r2SCAN meta-GGA predicts that Cu6Sn5 (C2/c) (η′-phase structure, axes b < c < a, β = 98°, in shear on (110) along [1-10], other stresses relaxed) has a strain energy (at 1.4% shear strain) of 0.5 meV/atom, a strain energy (at 3.5% shear strain) of 3.1 meV/atom, a strain energy (at 7% shear strain) of 11.9 meV/atom, a strain energy (at 10.5% shear strain) of 25.7 meV/atom, a strain energy (at 14% shear strain) of 43.4 meV/atom and a strain energy (at 17.5% shear strain) of 63.4 meV/atom.